First-principles data

cryolite-type sodium hexafluoroscandate, chlorine at the fluorine position (site 1 of 3), substituted fraction x = 1/24 by r2SCAN+rVV10 → substitution energy 2.57 eV
beta-Y2NCl3 (space group C2/m), Br substituting for Cl (site 2 of 3), 1 in 18 by HSE → calculated widest gap near the Fermi level 3.102 eV, calculated gap between filled and empty levels 3.102 eV
AgLaF4(101) (space group P4/mmm), slab thickness = 9.9 Å by r²SCAN → ionization potential 6.17 eV
CaBa2S3(100) (space group Immm), slab thickness = 6.4 Å by TASK → ionization potential 3.48 eV
NiFe4, (10-11)-oriented slab, roughly 8 Å in thickness, corresponding to a {733} face of the cubic parent by GGA-PBEsol → lattice constant a 2.425 Å, lattice constant b 20.04 Å, mean distance to the nearest neighbour 2.369 Å, height between the outermost atoms 8.186 Å
Bi2CuCs5 (space group R-3m), neutral antisite bismuth on the copper sublattice, 32-atom supercell, referenced to the pure elements by SevenNet-0+D3(BJ) (machine-learned potential) → defect formation energy -0.91 eV
Cu2Cs2SSe(010) (space group Amm2), slab thickness = 5.4 Å by HSE → mean distance to the nearest neighbour 2.584 Å, distance between the film's outermost nuclei 4.578 Å, shortest distance between two atoms 2.161 Å
Cu2Au2InSb (space group Imm2) by PET-MAD-S 1.6 (machine-learned potential) (remark: doubtful: the cell and its end members may not have kept one structure) → energy of mixing from Cu4InSb and Au4InSb in the F-43m structure -29.85 meV/atom
Ga2InN2As(11-20) (space group P3m1), slab thickness = 7.1 Å by vdW-DF3-opt1 → ionization potential 5.19 eV
PtIrBa2Ge (space group P4/nmm), neutral platinum vacancy, 30-atom supercell, referenced to the pure elements by PET-OMAD-S (machine-learned potential) → defect formation energy 0.85 eV
Cu2ZnSiS2Se2 (space group C2) by HISS → calculated widest gap near the Fermi level 2.601 eV, calculated gap between filled and empty levels 2.601 eV
MgScInS4 (space group Imma), Bi substituting for Sc, 1 in 4 by r2SCAN+rVV10 → calculated widest gap near the Fermi level 0.685 eV, calculated gap between filled and empty levels 0.685 eV
RhSm(110) (space group Pm-3m), slab thickness = 7.2 Å by GGA-PBEsol → density of states within about 0.2 eV of the Fermi level 5.111 states/eV per atom, spin polarisation near the Fermi level 83.59 %, largest spin moment on one atom 5.573 μB
CuRuCaSi2(100) (space group I-4m2), slab thickness = 6.0 Å by r2SCAN+SOC → surface energy 1.52 J/m²
Cu2Ag5 (space group R-3m), palladium at the silver position (site 1 of 3), substituted fraction x = 1/20 by GAM → substitution energy -0.37 eV
Ni6PdFe2, (001)-oriented slab, slab thickness of about 7 Å, indexed in the ordered cell, Ni atoms nearest the surface replaced with Mn by r²SCAN → work function 3.83 eV
CoRu5Nb4 (space group C2/m) by HSE → density of states within about 0.4 eV of the Fermi level 0.338 states/eV per atom
AuRh2Y4 (space group R-3m) by GGA-PBEsol → volume 22.7 Å³ per atom
NbTa3P4(100) (space group Imm2), slab thickness = 8.2 Å by HSEsol → work function 4.22 eV
PbLiCsSe2(001) (space group C2/m), slab thickness = 9.8 Å by r2SCAN+rVV10 → electron affinity 2.11 eV
chalcopyrite copper gallium sulfide, antimony at the sulfur position, substituted fraction x = 1/16 by SevenNet-0 (machine-learned potential) → substitution energy 1.86 eV
Pt3PdSe8 (space group R-3) by r²SCAN (remark: doubtful: differences from other cells or methods may come from unequal k-meshes, smearings or other settings) → bulk modulus 111 GPa
Al2MnTi(110) (space group P4/mmm), slab thickness = 7.8 Å by SOGGA (remark: doubtful) → work function 4.28 eV
FeLaSi2(001) (space group Cmcm), slab thickness = 10.0 Å by HSE12s (remark: doubtful) → work function 3.61 eV
GaSF, neutral sulfur vacancy in a sheet, simulation box of 48 atoms by r²SCAN → calculated widest gap near the Fermi level 2.456 eV, calculated gap between filled and empty levels 2.456 eV
AgScLa2(110) (space group P4mm), slab thickness = 20.1 Å by HSE → calculated band gap 0.00 eV
Zn (zinc) (space group R-3m), substitutional cadmium dopant (site 1 of 2), with 8.33% cadmium by HISS (remark: doubtful: the result may owe much to the strain of another method's geometry) → density of states within about 0.4 eV of the Fermi level 0.172 states/eV per atom
MgCd4O5 (space group I4/m) by vdW-DF-C09 (remark: doubtful: it includes the strain energy of another functional's geometry) → energy of formation -1.72 eV per atom
In5Ti2Zr(100) (space group I4/mmm), slab thickness = 8.5 Å by r²SCAN → mean distance to the nearest neighbour 2.926 Å, distance between the film's outermost nuclei 6.938 Å, shortest distance between two atoms 2.780 Å
Ca3MnGa3Ge2 (space group P-62m), (10-10) surface, 18.1 Å film by GGA-PBEsol → work function 3.03 eV
Bi2LaSb2(001) (space group Cmcm), slab thickness = 4.7 Å by HLE17 → density of states within about 0.2 eV of the Fermi level 0.728 states/eV per atom
geikielite (magnesium titanate), silicon at the magnesium position, substituted fraction x = 1/8 by r2SCAN+D3(BJ) → net spin moment of the cell 2 μB, largest spin moment on one atom 0.262 μB